First-principles data

compound	case	theory	remark	result
H-Ge(110) surface with each top Ge atom singly terminated	etch step (*Ge)(*GeH)GeCl2 → the surface without it + GeCl2(g) (GeCl2 leaving; once the site has reacted with 1 HCl), cell area 1.36 nm²	r²SCAN+rVV10	-	change Δp in the outward component of the cell's electric dipole moment from the starting surface to the activated complex -0.32 e Å; Δμ per cell along the outward normal (final minus initial surface, any gaseous product removed) 0.31 e Å
β-Si$_3$N$_4$(0001) functionalized with 6.0 NH$_2$ and 6.0 NH per square nanometer	reaction Ta-N-H* + BCl3 → Ta-N-BCl2* + HCl (next cycle's ligand exchange; following N-H* + TaCl5 → N-TaCl4* + HCl and then N-TaCl4* + NH3 → N-TaCl3(NH2)* + HCl and then N-TaCl3(NH2)* + NH3 → N-TaCl2(NH2)2* + HCl and then N-TaCl2(NH2)2* + NH3 → N-TaCl(NH2)3* + HCl and then N-TaCl(NH2)3* + NH3 → N-Ta(NH2)4* + HCl; the grafted Ta is bonded to one NH of the surface), cell area 1.50 nm²	r²SCAN+rVV10	-	Δμ$_z$ per cell (z outward, surface after the step minus surface before, any gaseous product removed) -0.48 e Å
Si(001)-2×1 with H termination	neutral Ga atom on Si's site, cell area 2.36 nm²	r²SCAN+rVV10	a state is metallic, and so sensitive to the k-mesh	change in the cell's outward dipole (with Ga in the second atomic layer, from the slab with Ga in the ninth atomic layer) -0.41 e Å; change in the cell's outward dipole (with Ga in the fourth atomic layer (between the dimer rows), from the slab with Ga in the ninth atomic layer) -0.31 e Å
H-covered Si$_{0.5}$Ge$_{0.5}$(100) surface (2×1, 1 H on each dimer atom)	etch step (*Ge)(*Si)(*SiH)GeH + H(g) → (*Ge)(*SiH)GeH2 + *Si• (H• breaking the Ge-Si back bond, from the Ge side), at a site with one Ge that starts bonded to H at 1.54, Si at 2.40, Si at 2.46 and Ge at 2.44 Å, whose 2.40 Å bond breaks, 1.22 nm² cell	r²SCAN+rVV10	one random arrangement of the alloy	Δμ$_z$ per cell (surface with adsorbed products − initial surface, z pointing out of the surface) -0.03 e Å
H-saturated Si(001)-(2×1) with in-plane strain ε$_{xx}$ = ε$_{yy}$ = +1.5%	neutral Sb atom on Si's site, cell area 2.44 nm²	r²SCAN+rVV10	-	change in the cell's outward dipole (with Sb in the top atomic layer, from the slab with Sb in the ninth atomic layer) 0.50 e Å; change in the cell's outward dipole (with Sb in the second atomic layer, from the slab with Sb in the ninth atomic layer) 0.36 e Å; change in the cell's outward dipole (with Sb in the top atomic layer, without that site's H, from the slab with Sb in the ninth atomic layer) 0.09 e Å
hydroxylated α-cristobalite SiO$_2$(101) (single silanols, 4.9 OH/nm²)	reaction Ga-O-H* + SiH3(NiPr2) → Ga-O-SiH3* + HNiPr2 (next cycle's ligand exchange; following O-H* + GaMe3 → O-GaMe2* + CH4 and then O-GaMe2* + H2O → O-GaMe(OH)* + CH4 and then O-GaMe(OH)* + H2O → O-Ga(OH)2* + CH4; the grafted Ga is bonded to one O and one OH of the surface), cell area 1.63 nm²	r²SCAN+rVV10	the reference surface relaxed to a lower form; the starting fragment isn't quite the equation's	Δμ$_z$ per cell (z outward, surface after the step minus surface before, any gaseous product removed) -0.19 e Å
(2×1) Si(100) with one hydrogen atom chemisorbed on each atom of the surface dimers	etch step (*Si)2(*SiH)SiH + H2O2(g) → (*Si)(*SiH)SiH(OH) + *Si(OH) (H2O2 breaking the Si-Si back bond; doped with As; As in place of a subsurface Si, two bonds from the site), cell area 1.18 nm²	r²SCAN+rVV10	for very heavy doping, and the dopant's effect is uncertain by about 0.1 eV; other bonds change too	Δμ per cell along the outward normal (final minus initial surface, any gaseous product removed) 0.22 e Å
clean Si(001)-2×1, strained by +3.0% in its plane	neutral C atom on Si's site, cell area 2.51 nm²	r²SCAN+rVV10	a bare dimer is flat rather than buckled in some state; on this stretched face a flat dimer may be lower	change in the cell's outward dipole (with C in the sixth atomic layer, from the slab with C in the ninth atomic layer) -0.01 e Å
fluorinated monoclinic ZrO2(-111), with 18.0 F per nm²	etch step *ZrF4 + HCl(g) → *ZrF4-Cl + H (on 1 O), where Cl is shared with Zr (HCl splitting its H-Cl bond), at a site with one Zr that starts bonded to O at 1.97, O at 1.99, O at 2.24, F at 2.02, F at 2.07, F at 2.16 and F at 2.36 Å, 1.33 nm² cell	r²SCAN+rVV10	the product is barely a minimum; the surface is metastable, as it has a lower form	Δμ$_z$ per cell (surface with adsorbed products − initial surface, z pointing out of the surface) 0.00 e Å
bare (11$\bar{2}$0) face of GaN	reaction Si2H6(g) → SiH3* + SiH3* (dissociative adsorption; SiH3 goes to the N atom and SiH3 to the Ga atom) at two bonded surface atoms (bare Ga and bare N), cell area 1.14 nm²	r²SCAN+rVV10	-	Δμ$_z$ per cell (z outward, surface after the step minus surface before, any gaseous product removed) 0.06 e Å
clean In$_{0.5}$Ga$_{0.5}$As(110) surface	etch step ClF3(g) → ClF (near the surface, with no covalent bond to it) + F (on 1 As) + F (on 1 In) (ClF3 breaking its Cl-F bond), cell area 1.46 nm²	r²SCAN+rVV10	a lower product lies off this path; the alloy is an ordered stand-in	Δμ$_z$ per cell (surface with adsorbed products − initial surface, z pointing out of the surface) -0.75 e Å